Relaxed structures from a DFT study of interstitial Pd in GaAl7N8 (Cm)

They can include metastable forms and reference structures, such as a clean host or a free molecule. Learned potentials proposed many of the starting structures, and made any amorphous part.

A periodic cell (Al28Ga4N32Pd, charge +4), relaxed in DD-RSH-CAM with forces of up to 0.31 eV/Å left:
65
Lattice="-5.0094 -6.2314 -5.3961 5.0094 -6.2314 5.3961 -5.0098 -6.2314 5.3975" pbc="T T T"
Al -4.88 -7.621 -2.585
N -4.464 -9.375 -1.954
Al -2.494 -9.375 -1.824
Al -2.491 -6.2 -1.801
Al -2.461 -3.144 -1.821
N -4.388 -6.149 -1.749
N -6.998 -9.375 -0.022
Ga -5.072 -9.375 -0.003
N -1.944 -9.375 -0.035
Al -0.032 -9.375 -0.003
Ga -0.055 -6.279 -0.043
N -1.982 -6.244 -0.016
N -2.153 -3.144 0.108
Al -2.526 -10.931 0.845
Al -2.526 -7.819 0.845
N -4.417 -10.966 0.853
Al -7.543 -10.918 0.895
N 0.593 -10.916 0.896
N -4.417 -7.784 0.853
N 0.593 -7.834 0.896
Al -2.702 -4.788 0.856
N 0.568 -4.642 0.925
N 0.568 -1.645 0.925
Pd -0.745 -3.143 1.597
N -1.862 -14.125 2.608
N -1.871 -10.969 2.629
Al -5.008 -10.938 2.636
Al -5.008 -7.812 2.636
N -1.871 -7.782 2.628
N -1.862 -4.625 2.607
N -6.966 -14.024 2.719
Al -5.065 -14.045 2.728
N -6.898 -10.919 2.681
Al 0.017 -10.904 2.667
Al 0.017 -7.846 2.667
Al 0.13 -4.898 2.811
N -4.321 -9.375 3.43
Al -2.412 -9.375 3.376
N -4.389 -12.488 3.531
N -4.389 -6.263 3.531
N -4.466 -15.607 3.588
Al -2.607 -15.606 3.642
Al -2.513 -12.449 3.572
N 0.614 -9.375 3.566
N 0.622 -6.37 3.648
Al -2.513 -6.301 3.571
Al 2.518 -6.319 3.595
Al -4.119 -9.375 5.194
N -2.157 -9.375 5.334
N -1.951 -12.514 5.359
Al -0.053 -12.496 5.4
Ga -0.034 -9.375 5.367
Al -0.053 -6.255 5.4
N 3.027 -6.275 5.38
N -1.951 -6.237 5.359
Ga 4.955 -6.24 5.354
Al -2.533 -14.064 6.291
Al -2.409 -10.999 6.331
N 0.453 -10.967 6.329
Al -2.409 -7.751 6.331
N 0.453 -7.783 6.328
Al 2.308 -7.731 6.253
N -1.889 -14.064 8.077
N -1.957 -10.958 8.115
Al -0.056 -10.937 8.124

A periodic cell (Al28Ga4N32Pd, charge +3, net moment 1 μB), relaxed in DD-RSH-CAM with forces of up to 0.17 eV/Å left:
65
Lattice="-5.0094 -6.2314 -5.3961 5.0094 -6.2314 5.3961 -5.0098 -6.2314 5.3975" pbc="T T T"
Al -4.865 -7.7 -2.556
N -4.366 -9.363 -1.802
Al -2.469 -9.363 -1.769
N -4.389 -6.172 -1.753
Al -2.49 -6.195 -1.795
Al -5.051 -12.463 0.009
N -6.975 -9.363 -0.016
Ga -5.03 -9.363 0.033
N -1.9 -9.363 0.012
Al -0.003 -9.363 0.016
N -1.97 -6.227 -0.009
Ga -0.034 -6.248 -0.019
N -2.346 -3.131 -0.008
Al -2.704 -4.76 0.848
N -4.402 -10.964 0.893
Al -7.528 -10.908 0.893
Al -2.512 -10.926 0.864
N 0.61 -10.911 0.903
N -4.402 -7.762 0.894
Al -2.512 -7.799 0.864
N 0.61 -7.815 0.903
N 0.612 -4.634 0.94
N 0.61 -1.63 0.94
Pd -0.771 -3.132 1.496
N -1.862 -14.105 2.616
N -1.871 -10.966 2.642
N -1.871 -7.759 2.642
N -1.862 -4.619 2.614
N -6.944 -14.017 2.737
Al -5.051 -14.031 2.743
N -6.9 -10.911 2.678
Al -5.002 -10.927 2.664
Al 0.01 -10.922 2.665
Al -5.002 -7.799 2.664
Al 0.01 -7.804 2.666
Al 0.146 -4.795 2.84
Al -2.387 -9.363 3.389
N -4.307 -9.363 3.452
N 0.557 -9.363 3.527
Al 2.487 -9.363 3.533
N -4.445 -15.594 3.6
Al -2.574 -15.594 3.633
N -4.383 -12.475 3.551
Al -2.5 -12.464 3.567
N -4.382 -6.25 3.551
Al -2.5 -6.262 3.567
N 0.62 -6.322 3.643
Al 2.519 -6.299 3.601
Al -4.08 -9.363 5.218
N -2.131 -9.363 5.344
N -1.935 -12.505 5.361
Al -0.042 -12.495 5.405
Ga 0.004 -9.363 5.364
N 3.039 -6.267 5.388
N -1.935 -6.221 5.361
Ga 4.975 -6.246 5.377
Al 2.307 -7.733 6.245
Al -2.518 -14.048 6.289
Al -2.389 -10.99 6.344
N 0.445 -10.965 6.338
N 0.446 -7.761 6.339
Al -2.389 -7.736 6.344
N -1.89 -14.046 8.074
N -1.935 -10.94 8.134
Al -0.042 -10.926 8.139

A periodic cell (Al28Ga4N32Pd, charge +2, net moment 2 μB), relaxed in DD-RSH-CAM:
65
Lattice="-5.0094 -6.2314 -5.3961 5.0094 -6.2314 5.3961 -5.0098 -6.2314 5.3975" pbc="T T T"
Al -4.913 -7.694 -2.609
N -4.397 -9.363 -1.854
Al -2.489 -9.363 -1.789
N -4.391 -6.183 -1.765
Al -2.492 -6.202 -1.792
Al -5.047 -12.451 0
N -6.973 -9.363 -0.017
Ga -5.03 -9.363 0.005
N -1.911 -9.363 0
Al -0.006 -9.362 0.005
Al -5.046 -6.276 0
N -1.968 -6.228 -0.002
Ga -0.018 -6.242 -0.015
N -2.372 -3.131 0.004
N -4.4 -10.952 0.895
Al -7.528 -10.903 0.892
Al -2.511 -10.925 0.868
N 0.607 -10.898 0.899
N -4.4 -7.774 0.895
Al -2.51 -7.801 0.868
N 0.607 -7.827 0.9
Al -2.704 -4.765 0.873
N 0.695 -4.696 0.931
N 0.695 -1.567 0.931
Pd -0.811 -3.131 1.4
N -1.874 -10.96 2.647
N -1.874 -7.765 2.647
N -6.929 -14.016 2.745
Al -5.044 -14.026 2.747
N -1.907 -14.045 2.661
N -6.905 -10.906 2.684
Al -5.004 -10.916 2.674
Al 0.006 -10.923 2.664
Al -5.003 -7.809 2.674
Al 0.006 -7.803 2.664
N -1.907 -4.681 2.661
Al 0.096 -4.801 2.787
Al -2.382 -9.363 3.408
N -4.301 -9.363 3.48
N 0.546 -9.363 3.522
N -4.438 -15.595 3.596
Al -2.556 -15.594 3.616
N -4.394 -12.465 3.552
Al -2.509 -12.466 3.576
Al 2.473 -9.363 3.556
N -4.394 -6.261 3.552
Al -2.509 -6.259 3.576
N 0.618 -6.311 3.632
Al 2.517 -6.292 3.604
Al -4.057 -9.363 5.26
N -1.917 -12.518 5.365
N -2.108 -9.363 5.354
Ga 0.03 -9.363 5.373
N 3.04 -6.266 5.394
Ga 4.991 -6.252 5.381
N -1.918 -6.208 5.366
Al -2.518 -14.053 6.289
Al -2.379 -11.011 6.348
N 0.442 -10.979 6.339
Al -2.379 -7.716 6.347
N 0.441 -7.747 6.34
Al 2.305 -7.729 6.27
N -1.896 -14.051 8.081
N -1.919 -10.941 8.142
Al -0.034 -10.931 8.143

A periodic cell (Al28Ga4N32Pd, charge +1, net moment 1 μB), relaxed in DD-RSH-CAM with forces of up to 0.12 eV/Å left:
65
Lattice="-5.0094 -6.2314 -5.3961 5.0094 -6.2314 5.3961 -5.0098 -6.2314 5.3975" pbc="T T T"
Al -5.039 -7.761 -2.702
N -4.429 -9.328 -1.826
Al -2.466 -9.335 -1.849
N -4.472 -6.193 -1.806
Al -2.531 -6.215 -1.808
Al -2.519 -3.137 -1.756
Ga -5.295 -9.469 -0.053
Ga -0.036 -12.456 -0.004
N -6.937 -12.433 0.012
Al -5.035 -12.436 0.023
N -1.979 -12.42 0.019
N -7.208 -9.383 -0.047
N -1.752 -9.348 -0.049
N -1.88 -6.217 -0.001
N -1.928 -3.111 0.027
Al -0.031 -3.067 0.004
Pd -3.393 -7.953 0.106
Al -7.584 -10.936 0.931
N -4.431 -10.885 0.905
N 0.579 -10.894 0.933
Al -2.511 -10.841 0.889
N 0.471 -7.784 0.946
N -5.24 -7.715 0.917
Al -2.529 -4.683 0.902
N 0.578 -4.57 0.935
N 0.585 -1.562 0.924
Al -1.427 -7.758 1.048
N -6.938 -13.99 2.675
Al -5.046 -13.995 2.658
N -1.926 -13.996 2.689
N -6.931 -10.889 2.701
Al -5.038 -10.851 2.678
Al -0.043 -10.874 2.69
N -1.937 -10.839 2.675
N -1.929 -4.667 2.689
Al -0.037 -4.65 2.696
Al -5.155 -7.757 2.752
N -1.734 -7.764 2.83
Al 0.207 -7.765 2.881
N -4.44 -15.565 3.504
Al -2.57 -15.564 3.512
N -4.417 -12.428 3.477
Al -2.541 -12.413 3.514
N -4.408 -6.232 3.548
N 0.626 -9.39 3.606
N -4.45 -9.297 3.588
Al -2.525 -9.297 3.591
Al -2.495 -6.222 3.6
Al 2.469 -6.162 3.634
N 0.596 -6.139 3.646
Al -4.819 -15.632 5.319
Ga -4.853 -12.338 5.313
N -2.107 -12.34 5.326
Al -0.211 -12.348 5.343
N -1.986 -9.306 5.397
Ga -0.039 -9.332 5.415
Al -2.282 -13.964 6.306
N 0.578 -10.946 6.292
Al -2.562 -10.826 6.301
Al -2.535 -7.755 6.287
Al 2.483 -7.767 6.287
N 0.593 -7.735 6.294
N -1.916 -10.895 8.074
Al -0.019 -10.918 8.063
N -2.074 -13.993 8.199

A periodic cell (Al28Ga4N32Pd), relaxed in DD-RSH-CAM with forces of up to 0.10 eV/Å left:
65
Lattice="-5.0094 -6.2314 -5.3961 5.0094 -6.2314 5.3961 -5.0098 -6.2314 5.3975" pbc="T T T"
Al -5.021 -7.739 -2.763
N -4.568 -9.344 -1.953
Al -2.684 -9.377 -1.916
Al -7.349 -9.331 -1.922
N -4.423 -6.226 -1.806
Al -2.528 -6.244 -1.804
Pd -0.883 -8.737 -0.607
N -1.964 -12.419 -0.009
N -7.061 -9.356 0.006
N -2.704 -9.361 0.024
Ga -4.805 -9.341 -0.009
N -1.991 -6.23 0.003
N -1.91 -3.102 -0.003
Al -2.633 -10.932 0.919
Al -2.665 -7.746 0.935
Al -2.522 -4.657 0.877
N 0.599 -4.65 0.869
N 0.591 -1.577 0.865
Al -7.291 -11.039 0.975
N -4.567 -11.013 0.955
N 0.819 -10.984 0.994
N 0.809 -7.759 0.979
N -4.576 -7.667 0.961
N -6.966 -13.998 2.619
N -1.882 -13.964 2.644
N -1.893 -4.704 2.646
Al -0.026 -4.713 2.63
Al -4.988 -14.003 2.656
N -1.894 -10.889 2.655
Al 0.021 -10.898 2.675
N -1.908 -7.781 2.663
Al 0.016 -7.792 2.663
N -6.88 -10.911 2.778
Al -5.012 -10.908 2.75
Al -5.024 -7.755 2.756
N -4.227 -15.568 3.5
N -4.369 -12.462 3.547
N 0.616 -9.342 3.539
Al -2.483 -12.442 3.565
N -4.404 -9.332 3.581
Al -2.504 -9.338 3.552
Al 2.51 -9.339 3.602
N -4.389 -6.189 3.56
Al -2.497 -6.224 3.565
N 0.591 -6.225 3.573
Al 2.486 -6.202 3.589
N -1.889 -12.404 5.346
N -1.881 -6.287 5.335
Ga -5.009 -18.64 5.389
Ga -5.004 -12.507 5.382
Al -0.016 -12.398 5.372
Al -5.016 -9.344 5.377
N -1.966 -9.345 5.352
Ga -0.016 -9.339 5.373
Al -0.009 -6.275 5.353
Al -3.973 -15.654 5.489
Al -2.535 -7.795 6.236
Al -2.523 -10.892 6.253
N 0.601 -10.905 6.305
N 0.622 -7.761 6.28
Al 2.509 -7.769 6.265
Al -2.31 -13.906 6.356
N -1.932 -10.903 8.046
Al 0.003 -10.864 8.096
N -1.881 -13.999 8.167

A periodic cell (Al28Ga4N32Pd, charge -1, net moment 1 μB), relaxed in DD-RSH-CAM with forces of up to 0.12 eV/Å left:
65
Lattice="-5.0094 -6.2314 -5.3961 5.0094 -6.2314 5.3961 -5.0098 -6.2314 5.3975" pbc="T T T"
Al -4.966 -7.779 -2.688
Al -2.397 -3.137 -1.898
Al -2.469 -9.351 -1.811
Al -7.506 -9.34 -1.792
N -4.361 -9.33 -1.848
N -4.407 -6.214 -1.807
Al -2.509 -6.209 -1.808
Al -5.004 -12.348 0.015
N -6.956 -9.348 0.005
Ga -5.009 -9.314 -0.023
N -1.875 -9.338 -0.01
Al -5.003 -6.254 -0.01
N -1.964 -6.221 -0.014
N -1.835 -3.123 -0.008
N 0.62 -7.762 0.826
Al -7.513 -10.908 0.902
Al -2.485 -10.898 0.878
N 0.629 -10.917 0.86
N -4.368 -10.841 0.891
N -4.38 -7.764 0.887
Al -2.504 -7.786 0.872
Al -2.49 -4.656 0.893
N 0.557 -4.65 0.923
N 0.612 -1.581 0.927
N -4.208 -13.593 1.151
Al 0.011 -10.924 2.637
Al -0.008 -7.763 2.566
N -6.934 -13.997 2.722
Al -5.011 -14.027 2.723
N -1.833 -14.028 2.744
N -6.837 -10.947 2.666
Al -4.955 -10.919 2.671
N -1.893 -10.915 2.678
Al -4.964 -7.782 2.667
N -1.899 -7.791 2.665
N -1.897 -4.655 2.706
Al -0.012 -4.626 2.686
N 0.781 -9.373 3.076
N 0.607 -6.149 3.531
N -4.379 -15.589 3.64
Al -2.491 -12.468 3.588
N -4.373 -12.442 3.584
Al -2.493 -9.358 3.568
N -4.402 -9.343 3.56
N -4.338 -6.269 3.569
Al -2.457 -6.234 3.584
Al 2.51 -6.241 3.585
Pd 0.8 -8.286 4.746
Al -4.976 -15.579 5.412
N -1.902 -12.466 5.393
Ga -5.042 -12.433 5.357
N -2.164 -9.415 5.408
Al -4.95 -9.346 5.378
Ga -4.978 -6.248 5.368
N -1.893 -6.231 5.394
N 3.118 -6.201 5.365
Ga -0.374 -9.552 6.093
Al -2.503 -14.021 6.291
Al -2.608 -10.983 6.323
Al -2.514 -7.781 6.311
Al 2.618 -7.735 6.343
N 0.659 -11.114 6.413
N -1.835 -13.99 8.058
N -1.892 -10.925 8.095
Al 0.032 -10.942 8.171

A periodic cell (Al28Ga4N32Pd, charge -2), relaxed in DD-RSH-CAM with forces of up to 0.11 eV/Å left:
65
Lattice="-5.0094 -6.2314 -5.3961 5.0094 -6.2314 5.3961 -5.0098 -6.2314 5.3975" pbc="T T T"
Al -4.961 -7.774 -2.692
N -4.382 -9.332 -1.854
Al -2.416 -3.131 -1.89
Al -2.488 -9.348 -1.814
N -4.44 -6.204 -1.806
Al -2.543 -6.195 -1.791
Al -5.001 -12.351 0.005
N -6.975 -9.352 0.007
Ga -5.034 -9.298 -0.032
N -1.898 -9.345 -0.007
Al 0.014 -9.347 0.023
N -1.987 -6.216 -0.004
Ga -0.06 -6.221 -0.047
N -1.827 -3.125 -0.01
Al -7.523 -10.916 0.904
Al -2.52 -10.922 0.865
N 0.62 -10.912 0.875
N -4.401 -10.815 0.876
N -4.402 -7.753 0.877
Al -2.524 -7.785 0.869
N 0.591 -7.771 0.858
N 0.526 -4.666 0.92
Al -2.524 -4.648 0.89
N 0.605 -1.578 0.918
N -4.101 -13.452 1.173
Al -5.055 -14.094 2.618
Al -0.02 -10.921 2.645
Al -0.021 -7.766 2.615
N -1.822 -14.04 2.75
N -6.867 -10.942 2.669
Al -4.984 -10.938 2.658
N -1.925 -10.93 2.659
Al -4.99 -7.773 2.653
N -1.92 -7.799 2.665
N -1.921 -4.654 2.705
Al -0.037 -4.622 2.678
N -7.006 -13.969 2.758
N 0.745 -9.378 3.129
Al -2.537 -9.374 3.543
N -4.444 -9.344 3.527
N -4.353 -6.255 3.547
N 0.58 -6.136 3.526
Al -2.515 -15.571 3.607
N -4.419 -12.464 3.58
Al -2.54 -12.489 3.561
Al -2.474 -6.237 3.58
Al 2.483 -6.249 3.581
N -4.38 -15.591 3.673
Pd 0.823 -8.315 4.819
N 3.144 -6.188 5.334
N -1.939 -12.485 5.376
Al -0.027 -12.472 5.379
N -2.256 -9.455 5.358
Al -4.935 -9.353 5.365
Ga -4.966 -6.238 5.353
N -1.903 -6.241 5.395
Ga -0.472 -9.512 6.185
Al -2.534 -14.026 6.286
Al -2.642 -11.002 6.304
Al -2.501 -7.816 6.316
Al 2.654 -7.71 6.34
N 0.633 -11.115 6.387
N -1.86 -13.991 8.046
N -1.933 -10.936 8.09
Al 0.008 -10.905 8.146

A periodic cell (Al28Ga4N32Pd, charge -3, net moment 1 μB), relaxed in DD-RSH-CAM with forces of up to 0.23 eV/Å left:
65
Lattice="-5.0094 -6.2314 -5.3961 5.0094 -6.2314 5.3961 -5.0098 -6.2314 5.3975" pbc="T T T"
Al -4.976 -7.814 -2.744
N -4.468 -6.233 -1.924
Al -2.502 -9.334 -1.79
Al -2.553 -6.233 -1.822
Al -2.502 -3.132 -1.79
N -4.378 -9.286 -1.743
N -6.933 -12.464 0.012
N -1.981 -12.464 0.031
N -6.944 -9.367 -0.035
Ga -5.03 -9.35 0.036
N -1.94 -9.348 0.025
Al -0.026 -9.294 -0.001
Al -4.724 -6.233 0.023
N -2.717 -6.233 0.047
Al -0.026 -3.172 -0.001
N -1.94 -3.118 0.025
Al -5.026 -12.464 0.086
Al -7.57 -10.883 0.865
N -4.417 -10.911 0.916
Al -2.531 -10.909 0.937
N 0.575 -10.895 0.854
Al -2.58 -7.811 0.936
Al -2.58 -4.655 0.936
N 0.575 -1.571 0.854
N -4.479 -7.852 1.032
N 0.813 -8.233 1.189
Pd 0.736 -6.233 1.206
N 0.813 -4.233 1.188
N -6.965 -14.055 2.626
N -6.966 -10.873 2.625
N -1.835 -14.08 2.681
Al -5.012 -14.019 2.709
Al -5.012 -10.909 2.709
Al 0.033 -10.884 2.652
N -1.835 -10.848 2.681
N -1.902 -7.803 2.723
N -1.902 -4.663 2.723
Al -0.003 -7.88 2.806
Al -5.008 -7.798 2.772
Al -0.003 -4.586 2.806
N -4.081 -12.464 3.144
N -4.397 -15.576 3.611
Al -2.512 -15.563 3.596
Al -2.319 -12.464 3.579
N -4.397 -9.352 3.611
Al -2.512 -9.366 3.596
N -4.363 -6.233 3.574
Al -2.472 -6.233 3.602
Al 2.475 -6.233 3.629
N 0.631 -9.411 3.653
N 0.576 -6.233 3.72
Ga -5.353 -12.464 4.68
N -1.736 -12.464 5.395
N -1.934 -9.33 5.361
Ga -0.02 -9.348 5.432
Ga 4.975 -6.233 5.39
Al -2.384 -14.052 6.341
Al -2.384 -10.877 6.341
Al -2.56 -7.814 6.261
N 0.592 -7.787 6.312
Al 2.478 -7.789 6.333
N 0.53 -10.846 6.428
N -1.863 -14.015 8.194
N -1.863 -10.913 8.194
Al 0.002 -10.899 8.169

A periodic cell (Al28Ga4N32Pd, charge -4), relaxed in DD-RSH-CAM with forces of up to 0.31 eV/Å left:
65
Lattice="-5.0094 -6.2314 -5.3961 5.0094 -6.2314 5.3961 -5.0098 -6.2314 5.3975" pbc="T T T"
Al -4.971 -7.828 -2.765
N -4.477 -6.232 -1.95
Al -2.566 -6.23 -1.853
Al -2.514 -9.337 -1.792
N -4.387 -9.291 -1.733
N -6.948 -12.464 0.009
N -1.991 -12.464 0.041
N -6.93 -9.367 -0.046
N -1.974 -9.369 0.026
Al -0.051 -9.177 -0.038
Al -4.718 -6.233 0.009
N -2.726 -6.233 0.011
Al -0.05 -3.284 -0.038
N -1.973 -3.098 0.026
Al -5.038 -12.464 0.124
Ga -5.019 -9.36 0.051
Al -7.598 -10.867 0.849
N 0.55 -10.87 0.827
N 0.552 -1.596 0.827
Al -2.563 -7.806 0.906
Al -2.565 -4.66 0.907
N -4.443 -10.911 0.954
Al -2.554 -10.916 0.951
N -4.477 -7.845 1.026
N 0.862 -8.253 1.229
Pd 0.783 -6.235 1.196
N 0.856 -4.218 1.224
N -6.996 -14.059 2.61
N -6.999 -10.867 2.608
Al 0.037 -10.868 2.63
N -1.824 -14.086 2.68
N -1.825 -10.844 2.68
N -1.889 -7.795 2.706
N -1.889 -4.671 2.706
Al -5.025 -14 2.793
Al -5.029 -10.932 2.796
Al 0.009 -7.867 2.811
Al -4.989 -7.794 2.774
Al 0.01 -4.599 2.81
N -4.049 -12.466 3.126
N -4.371 -15.596 3.593
Al -2.501 -15.567 3.585
Al -2.311 -12.465 3.577
Al -2.502 -9.362 3.585
Al 2.494 -9.358 3.603
N -4.372 -9.334 3.593
N -4.355 -6.233 3.576
Al -2.469 -6.233 3.594
Al 2.478 -6.232 3.637
N 0.621 -9.406 3.665
N 0.575 -6.233 3.755
Ga -5.405 -12.469 4.708
N -1.717 -12.464 5.393
N -1.922 -9.331 5.352
Ga -0.011 -9.339 5.448
Ga 4.968 -6.233 5.393
Al -2.586 -7.828 6.246
Al -2.357 -14.059 6.346
Al -2.36 -10.871 6.346
N 0.568 -7.787 6.349
Al 2.456 -7.782 6.346
N 0.531 -10.853 6.423
N -1.842 -14.013 8.204
N -1.844 -10.914 8.204
Al 0.019 -10.903 8.171

A periodic cell (Al28Ga4N32Pd, charge -1, atomic moments summing to 0.6 μB), relaxed in r2SCAN:
65
Lattice="-5.0094 -6.2314 -5.3961 5.0094 -6.2314 5.3961 -5.0098 -6.2314 5.3975" pbc="T T T"
Al -4.963 -7.794 -2.733
N -4.337 -9.308 -1.831
Al -2.458 -9.345 -1.813
N -4.399 -6.235 -1.839
Al -2.489 -6.221 -1.831
Al -2.492 -3.108 -1.809
Al -4.977 -12.462 0.016
N -1.951 -12.462 0.003
Al 0.002 -9.467 0.008
N -6.899 -9.379 -0.031
N -1.894 -9.351 -0.003
Ga -4.978 -9.331 -0.032
Al -4.947 -6.234 -0.023
N -2.167 -6.163 0.01
N -1.901 -3.111 -0.005
Ga -0.376 -6.023 0.717
N 0.643 -10.972 0.889
Al -7.493 -10.913 0.879
N -4.38 -10.893 0.862
Al -2.502 -10.902 0.903
N -4.395 -7.766 0.927
Al -2.51 -7.8 0.911
Al -2.604 -4.593 0.927
N 0.631 -1.584 0.884
N 0.665 -4.454 1.018
N 0.807 -8.233 1.161
Al -5.023 -14.053 2.567
Al -5.004 -10.879 2.638
N -1.832 -14.051 2.66
N -6.911 -14.02 2.664
N -6.903 -10.893 2.679
N -1.826 -10.862 2.666
Al 0.055 -10.891 2.669
Al -4.965 -7.8 2.709
N -1.924 -7.809 2.72
Al -0.005 -7.78 2.727
N -1.893 -4.654 2.701
Al 0.028 -4.638 2.774
N -4.232 -12.435 3.076
N -4.398 -15.665 3.527
Al -2.396 -12.442 3.501
N -4.361 -6.248 3.548
Al -2.497 -15.566 3.585
N -4.406 -9.363 3.589
Al -2.507 -9.368 3.587
N 0.636 -9.367 3.584
Al -2.471 -6.226 3.591
N 0.629 -6.22 3.639
Al 2.512 -6.238 3.601
Pd -4.218 -13.524 4.754
N -1.833 -12.455 5.389
N -1.967 -9.358 5.382
Ga -0.035 -9.379 5.358
Al -5.006 -9.323 5.382
Ga -5.015 -6.267 5.372
N -1.874 -6.24 5.388
N 0.621 -7.816 6.223
Al -2.388 -14.074 6.342
Al -2.489 -10.923 6.29
N 0.558 -10.932 6.32
Al -2.503 -7.792 6.267
Al 2.507 -7.791 6.291
N -1.831 -14.012 8.141
Al -0.013 -10.955 8.082
N -1.897 -10.924 8.101
